DFT results

- Re8RuOs (No. 38), wavelength: 633, thickness: 10: r2SCAN, from the optical spectrum Drude plasma energy ħω_p 5.89 eV